DFT results

Task: estimate the transition-state theory on rev-vdW-DF2//r2SCAN+rVV10 (no better than guessing on published processes) result for the initial uptake of MoF6 with no inhibitor on TiN(111), with a full layer of O in the places of the next N, and H on one O in three versus amorphous Si3N4 with 4.3 NH2 and 4.3 NH per nm² (precursor at 10 Pa) (remark: this method missed its lab check on sticking probabilities; first steps on ideal surfaces, not a film's selectivity; one patch of a glass that a learned potential made; the slab has a lower form; this approach missed its lab check on selectivity).
Answer: log10(rate on oxidised TiN / rate on Si3N4) at 250 °C 1.5, log10(rate on oxidised TiN / rate on Si3N4) at 400 °C 1.4 and log10(rate on oxidised TiN / rate on Si3N4) at 550 °C 1.2